Computed values

S substituting for C at the Si-core basal-plane 90° Shockley partial in SiC [P6$_{3}$mc] (4H polytype, Burgers vector 1/3⟨1-100⟩, line along ⟨11-20⟩, glide plane (0001), core structure: glide set, with the double-period reconstruction, one defect per 12.3 Å of line) was studied in r2SCAN, where its distance from S to its nearest atom (at the core, charge +2) equals 2.21 Å, its Löwdin charge of S (at the core, charge +2) equals -0.08 e, its distance of its best site from the core's centre (charge +2) equals 3.1 Å and its excess Voronoi volume of its best site in the clean core (charge +2) equals 13.0 %.